Computed values

[PBE] Rb2Bi2Al2O7 in P-3m1, #164: conduction-band effective mass = 0.75 m₀
[r²SCAN] LiCuClBr in P3m1, #156: conduction-band effective mass = 0.34 m₀
[PBEsol] Hf2PbSi3N8 in C2: conduction-band effective mass = 0.43 m₀
[PBE] ordered Al0.5In0.5I3O9 in P3, #143 (remark: doubtful): conduction-band effective mass = 1.86 m₀
[r²SCAN] Ca3AsPO8 in R3m, #160: conduction-band effective mass = 0.53 m₀
[TPSS] YScTa2O8 in P2, #3 (remark: doubtful): conduction-band effective mass = 1.90 m₀
[PBEsol+D3(BJ)] CdMg2ZnSe4 in P-42m: conduction-band effective mass = 0.13 m₀
[PBE] GaScAl2O6 in P21/c, #14: conduction-band effective mass = 0.38 m₀
[r2SCAN+D3(BJ)] ThTe3 in P21/m, #11, two-dimensional structure, 2 layers: conduction-band effective mass = 0.29 m₀
[PBEsol] In3GaScAlN6 in Cm: conduction-band effective mass = 0.16 m₀
[r²SCAN] ordered Sc0.5In0.25Al0.125Ga0.125N in Fmm2, #42: conduction-band effective mass = 0.73 m₀
[LAK] In2SnSiO7 in Cm: conduction-band effective mass = 0.31 m₀
[PBE+D3(BJ)] BiSbSeSTe in Cm, #8: conduction-band effective mass = 0.16 m₀
[LDA] BiSbS3 in Cm, #8: conduction-band effective mass = 0.20 m₀
[PBEsol] Y2SiGeO7 in Cm, #8: conduction-band effective mass = 0.47 m₀
[PBE] BaPbSn2O6 in Fm-3m, #225: conduction-band effective mass = 0.19 m₀
[GLLB-SC] GeSiO3 in R-3, #148: conduction-band effective mass = 1.03 m₀
[rev-vdW-DF2] ordered GeSb2Se1.5Te2.5 in Cm, #8, two-dimensional structure, 1 layer: conduction-band effective mass = 0.11 m₀
[PBEsol] MgH2WO5 in P-1, #2: conduction-band effective mass = 2.95 m₀
[PBE] ordered Cs0.5Rb0.5H2PO4 in Pm, #6: conduction-band effective mass = 0.50 m₀
[r2SCAN+rVV10] Mg2Cd2S2TeSe in Cmm2: conduction-band effective mass = 0.20 m₀
[r²SCAN] InGa2Al3As2P4 in Cm: conduction-band effective mass = 0.22 m₀
[rev-vdW-DF2] ordered Sn0.75Ge0.25O in I4mm, #107, two-dimensional structure, 1 layer: conduction-band effective mass = 0.45 m₀
[PBEsol] ordered Hf0.75Zr0.25O2 in P1, #1: conduction-band effective mass = 1.34 m₀
[r2SCAN+rVV10] Pb2MgMoO6 in I4/m, #87: conduction-band effective mass = 1.01 m₀
[LDA+U] Cu2WS2Se2 in Fmm2, #42: conduction-band effective mass = 0.94 m₀
[LAK] Sn2GeSi2CN8 in Pm, #6: conduction-band effective mass = 0.34 m₀
[LAK] BiSbSeTe2 in R3m, #160, two-dimensional structure, 1 layer (remark: doubtful: differences from other cells or methods may come from unequal k-meshes, smearings or other settings): conduction-band effective mass = 0.12 m₀
[LDA] ordered Ta0.5Nb0.5AsO5 in P4mm, #99: conduction-band effective mass = 0.75 m₀
[r2SCAN+rVV10] ordered WS1.5Se0.5 in Pm, #6, two-dimensional structure, 2 layers: conduction-band effective mass = 0.31 m₀
[WC] InGaAlP3 in Cm (remark: doubtful): conduction-band effective mass = 0.34 m₀
[WC] ordered In0.5GaAl0.5O3 in Cm, #8: conduction-band effective mass = 0.24 m₀